DFT results

elementary step SiHN(C(CH3)(NCH(CH3)2))(CH(CH3)2)(ads) → SiN(C(CH3)(NCH(CH3)2))(CH(CH3)2)(ads) + H(ads) on NiSi(010) with Ni/Si termination, indexed with axes b < a < c
functional: harmonic transition-state theory on r²SCAN+rVV10//rev-vdW-DF2
remark: the same calculation in rev-vdW-DF2 missed its lab check on barriers
200 °C forward rate constant, log10(k/s⁻¹): 8.1
300 °C forward rate constant, log10(k/s⁻¹): 9.0
400 °C forward rate constant, log10(k/s⁻¹): 9.6

reaction Ru(Me-amd)2(CO)2* → Ru(Me-amd)2(CO)* + CO* on Ru(10-15) precovered with 5.9 CO per nm², 1.69 nm² cell, Me-amd: N,N'-dimethylacetamidinate
functional: harmonic transition-state theory on RPBE//rev-vdW-DF2
remark: the saddle has no imaginary mode on a rigid slab; may be too fast, as any rise to the separated fragments isn't counted; the reactant is unbound in this method, so this means little
200 °C forward rate constant, log10(k/s⁻¹): 8.9
300 °C forward rate constant, log10(k/s⁻¹): 9.6
400 °C forward rate constant, log10(k/s⁻¹): 10.0

reaction Al(CH3CH(CH2)CH3)3Cl* + Cu* → Al(CH3CH(CH2)CH3)2Cl* + Cu(CH3CH(CH2)CH3)* on Al/Cu-terminated η2-CuAl(001) (axes b < c < a)
functional: harmonic transition-state theory on RPBE//rev-vdW-DF2
remark: only an estimate, as no saddle converged
lg(kf/s⁻¹) at 200 °C, site-normalised, unit coverages: 8.7
lg(kf/s⁻¹) at 300 °C, site-normalised, unit coverages: 9.5
lg(kf/s⁻¹) at 400 °C, site-normalised, unit coverages: 10.1
log10 of the reverse rate coefficient in s⁻¹ per surface site at 300 °C, for unit coverages of the reacting species: 3.3

the reaction Al(CH3CH(CH2)CH3)3* → Al(CH3CH(CH2)CH3)2* + CH3CH(CH2)CH3* on Al/Ni-terminated NiAl(110) precovered with 1.8 dmap per nm², 1.64 nm² cell, dmap: 1-dimethylamino-2-propoxide
functional: harmonic transition-state theory on RPBE//rev-vdW-DF2
remark: the layer rearranges into a higher form than its reference, and a lower one may exist; the search may have missed a lower arrangement of the layer; may be too fast, as any rise to the separated fragments isn't counted; the reactant is unbound in this method, so this means little
200 °C forward rate constant, log10(k/s⁻¹): -13.7
300 °C forward rate constant, log10(k/s⁻¹): -9.5
400 °C forward rate constant, log10(k/s⁻¹): -6.6

the reaction Ir(acac)* + O* → Ir* + CH3C(O)2CHC(CH3)O* on Ir(100), acac: acetylacetonate
functional: harmonic transition-state theory on rev-vdW-DF2
remark: this method missed its lab check on barriers
lg(kf/s⁻¹) at 200 °C, site-normalised, unit coverages: -4.5
lg(kf/s⁻¹) at 300 °C, site-normalised, unit coverages: -1.3
lg(kf/s⁻¹) at 400 °C, site-normalised, unit coverages: 0.9
log10 of the reverse rate coefficient in s⁻¹ per surface site at 300 °C, for unit coverages of the reacting species: 3.9

reaction H2* + Cl* → HCl* + H* on Si-terminated TaSi2(10-12) precovered with 9.2 Cl per nm², surface cell area 1.53 nm²
functional: harmonic transition-state theory on rev-vdW-DF2
remark: this method missed its lab check on clean surfaces' barriers; the surface itself rearranges; the layer rearranges into a lower form than its reference; the layer rearranges into a higher form than its reference, and a lower one may exist; an adsorbed state may be short-lived; the layer has a lower arrangement that the search missed; may include a further rebuilding of the surface; the layer is metastable
lg(kf/s⁻¹) at 200 °C, site-normalised, unit coverages: -3.5
lg(kf/s⁻¹) at 300 °C, site-normalised, unit coverages: -1.3
lg(kf/s⁻¹) at 400 °C, site-normalised, unit coverages: 0.3

the reaction SiIOC(CH3)(CHC(CH3)(O))* → SiOC(CH3)(CHC(CH3)(O))* + I* on Co/Si-terminated CoSi2(110)
functional: harmonic transition-state theory on rev-vdW-DF2
remark: this method missed its lab check on barriers; DFT didn't follow the whole path
200 °C forward rate constant, log10(k/s⁻¹): 8.9
300 °C forward rate constant, log10(k/s⁻¹): 9.5
400 °C forward rate constant, log10(k/s⁻¹): 10.0
log10 of the reverse rate coefficient in s⁻¹ per surface site at 300 °C, for unit coverages of the reacting species: 9.2

ligand-loss step in which adsorbed Rh(CH3C(O)CHC(CH2)O)(acac)2 sheds its CH3C(O)CHC(CH2)O ligand, which stays adsorbed, leaving Rh(acac)2*, on Rh(100), acac: acetylacetonate
functional: harmonic transition-state theory on optB88-vdW//rev-vdW-DF2
remark: the same calculation in rev-vdW-DF2 missed its lab check on barriers; close to its periodic image, so may depend on the cell's size; the barrier may be too low, as DFT didn't follow the whole path
200 °C forward rate constant, log10(k/s⁻¹): 2.3
300 °C forward rate constant, log10(k/s⁻¹): 4.2
400 °C forward rate constant, log10(k/s⁻¹): 5.5
log10 of the reverse rate coefficient in s⁻¹ per surface site at 300 °C, for unit coverages of the reacting species: 3.1

dissociation of adsorbed CH3CH2OH into adsorbed CH3CH2O and H on Mo(110) with 1.7 preadsorbed ethylbenzene molecules per nm², 1.75 nm² cell, PhEt: ethylbenzene
functional: harmonic transition-state theory on r²SCAN+rVV10//rev-vdW-DF2
remark: the same calculation in rev-vdW-DF2 missed its lab check on clean surfaces' barriers; the search may have missed a lower arrangement of the layer
200 °C forward rate constant, log10(k/s⁻¹): 12.6
300 °C forward rate constant, log10(k/s⁻¹): 12.5
400 °C forward rate constant, log10(k/s⁻¹): 12.5
log10 of the reverse rate coefficient in s⁻¹ per surface site at 300 °C, for unit coverages of the reacting species: -2.7

decomposition of adsorbed cyclic CCHCH2CH2CHCHCHCH into adsorbed cyclic CCHCH2CHCHCHCHCH plus adsorbed H on θ-CuAl2(101) with Al/Cu termination
functional: harmonic transition-state theory on r²SCAN+rVV10//rev-vdW-DF2
remark: the same calculation in rev-vdW-DF2 missed its lab check on barriers; the barrier may be too low, as DFT didn't follow the whole path
200 °C forward rate constant, log10(k/s⁻¹): 0.7
300 °C forward rate constant, log10(k/s⁻¹): 2.9
400 °C forward rate constant, log10(k/s⁻¹): 4.5
log10 of the reverse rate coefficient in s⁻¹ per surface site at 300 °C, for unit coverages of the reacting species: 2.1

loss of one H atom from adsorbed (CH3)3CNH2 to the Pt(111) surface, leaving CH3C(CH2)(CH3)NH2* and H*
functional: harmonic transition-state theory on RPBE//rev-vdW-DF2
200 °C forward rate constant, log10(k/s⁻¹): 1.6
300 °C forward rate constant, log10(k/s⁻¹): 3.5
400 °C forward rate constant, log10(k/s⁻¹): 4.8
log10 of the reverse rate coefficient in s⁻¹ per surface site at 300 °C, for unit coverages of the reacting species: 5.2
base-10 logarithm of the reactive sticking coefficient at 300 °C: -10.8

the reaction Ru(acac)(CO)2* → Ru(acac)(CO)* + CO* on Al/Ru-terminated RuAl(110), acac: acetylacetonate
functional: harmonic transition-state theory on r²SCAN+rVV10//rev-vdW-DF2
remark: the same calculation in rev-vdW-DF2 missed its lab check on barriers; the energy of spin polarization is rev-vdW-DF2's; the slab's lower magnetic state isn't used
200 °C forward rate constant, log10(k/s⁻¹): 9.7
300 °C forward rate constant, log10(k/s⁻¹): 10.1
400 °C forward rate constant, log10(k/s⁻¹): 10.4
log10 of the reverse rate coefficient in s⁻¹ per surface site at 300 °C, for unit coverages of the reacting species: 6.2

Al(N(CH3)2)(C2H5)* ⟶ Al(C2H5)* + N(CH3)2* over the Al termination of D023-type ZrAl3(110)
functional: harmonic transition-state theory on RPBE//rev-vdW-DF2
200 °C forward rate constant, log10(k/s⁻¹): 7.9
300 °C forward rate constant, log10(k/s⁻¹): 8.9
400 °C forward rate constant, log10(k/s⁻¹): 9.6
log10 of the reverse rate coefficient in s⁻¹ per surface site at 300 °C, for unit coverages of the reacting species: 6.4

the reaction AlH3(N(CH3)3)* → AlH2(N(CH3)3)* + H* on Al/Ir-terminated IrAl(110) precovered with 3.9 Al per nm², 1.02 nm² cell
functional: harmonic transition-state theory on optB88-vdW//rev-vdW-DF2
remark: the same calculation in rev-vdW-DF2 missed its lab check on clean surfaces' barriers; the surface itself rearranges; the barrier may be far too high, as the path may not begin at the reactant's lowest pose; the saddle has no imaginary mode on a rigid slab; an earlier saddle may be higher; may be too fast, as any rise to the separated fragments isn't counted
200 °C forward rate constant, log10(k/s⁻¹): 11.3
300 °C forward rate constant, log10(k/s⁻¹): 11.8
400 °C forward rate constant, log10(k/s⁻¹): 12.1

scission of surface-bound Hf(HF)(NH)F2 into surface-bound Hf(NH)F2 and HF on the Hf/N termination of HfN(100)
functional: harmonic transition-state theory on optB88-vdW//rev-vdW-DF2
remark: the same calculation in rev-vdW-DF2 missed its lab check on barriers; freeing the products takes more than this barrier; no saddle, as the path falls straight to the products; a reactant or product has no intact minimum
200 °C forward rate constant, log10(k/s⁻¹): 13.0
300 °C forward rate constant, log10(k/s⁻¹): 13.1
400 °C forward rate constant, log10(k/s⁻¹): 13.1

the reaction CH3CH2CH2CH2* → CH3CH2CH2CH* + H* on Si/Ti-terminated C54-TiSi2(131) (axes a < b < c)
functional: harmonic transition-state theory on RPBE//rev-vdW-DF2
200 °C forward rate constant, log10(k/s⁻¹): 5.6
300 °C forward rate constant, log10(k/s⁻¹): 6.9
400 °C forward rate constant, log10(k/s⁻¹): 7.9
log10 of the reverse rate coefficient in s⁻¹ per surface site at 300 °C, for unit coverages of the reacting species: 6.6

SiH4* ⟶ SiH3* + H* on a 17.7 nm⁻² Pt-precovered, Si-terminated PtSi(011) surface (b < a < c), surface cell area 1.58 nm²
functional: harmonic transition-state theory on r²SCAN+rVV10//rev-vdW-DF2
remark: the same calculation in rev-vdW-DF2 missed its lab check on clean surfaces' barriers; an adsorbed state may be short-lived; it may split as it lands; the saddle has no imaginary mode on a rigid slab
200 °C forward rate constant, log10(k/s⁻¹): 11.4
300 °C forward rate constant, log10(k/s⁻¹): 11.5
400 °C forward rate constant, log10(k/s⁻¹): 11.5